At the vdW-DF-C09 level, the (100) surface of Ni2MnGa in I4/mmm (5.6 Å film) shows a density of states within about 0.2 eV of the Fermi level of 0.690 states/eV per atom, a spin polarisation near the Fermi level of -31.10 % and a largest spin moment on one atom of 3.930 μB.
According to revPBE, a (110) thin film of Li₂GaPTe (around 10 Å in thickness, indices relative to the ordered structure's axes, outermost Li exchanged for Na) (remark: doubtful) has a density of states within about 0.2 eV of the Fermi level of 0.125 states/eV per atom.
According to RPBE, the (001) face of Ag₂Al₃ in C2/m (film thickness 5.0 Å) has a density of states within about 0.2 eV of the Fermi level of 0.432 states/eV per atom.
At the PBE+D3(BJ) level, an atomically thin sheet of NbWMo₂S₈ in Pm (layer number N = 1) shows a density of states within about 0.2 eV of the Fermi level of 0.322 states/eV per atom.
At the DFT-PBEsol level, the (10-10) surface of α-Zr in P63/mmc (11.0 Å film) shows a density of states within about 0.2 eV of the Fermi level of 1.418 states/eV per atom.
According to r2SCAN+rVV10, the (101) surface of tetragonal Fe2B in I4/mcm (6.4 Å film) has a density of states within about 0.2 eV of the Fermi level of 0.408 states/eV per atom, a spin polarisation near the Fermi level of -25.62 % and a largest spin moment on one atom of 2.801 μB.
At the DFT-r2SCAN level, the (11-20) surface of Nb2CN in P3m1 (4.9 Å film) shows a density of states within about 0.2 eV of the Fermi level of 0.330 states/eV per atom.
At the DFT-PBE level, Nb2WMo3 in Cmm2 shows a density of states within about 0.2 eV of the Fermi level of 0.569 states/eV per atom.
According to PW91, the (001) face of TaW₂ in Fmmm (film thickness 13.5 Å) has a density of states within about 0.2 eV of the Fermi level of 0.603 states/eV per atom.
At the rev-vdW-DF2 level, BaCu₂As₂ in I4/mmm shows a density of states within about 0.2 eV of the Fermi level of 0.449 states/eV per atom.
According to DFT (LDA), the (100) face of RhAuPb₄ in I422 (film thickness 13.9 Å) has a density of states within about 0.2 eV of the Fermi level of 0.513 states/eV per atom.
According to DFT-PBE, a (110) thin film of BeFeNiSi (roughly 8 Å in thickness, outermost Be sites occupied by Ga) has a density of states within about 0.2 eV of the Fermi level of 0.520 states/eV per atom and a spin polarisation near the Fermi level of -12.94 %.
At the DFT-PBE level, the (112̄0) face of TiNiSi₄ in R3̄m (film thickness 7.3 Å) shows a density of states within about 0.2 eV of the Fermi level of 0.488 states/eV per atom.
According to DFT-PBE, an atomically thin sheet of 6R-TaS₂ in R3m (N = 3 layers) has a density of states within about 0.2 eV of the Fermi level of 0.503 states/eV per atom.
At the PW91 level, the (110) face of L21 Ni₂MnIn (film thickness 4.3 Å) shows a density of states within about 0.2 eV of the Fermi level of 0.693 states/eV per atom, a spin polarisation near the Fermi level of -14.82 % and a largest spin moment on one atom of 3.648 μB.
According to DFT-PBEsol, the (100) face of W₂MoSi₆ in C2/m (film thickness 3.9 Å) has a density of states within about 0.2 eV of the Fermi level of 0.870 states/eV per atom.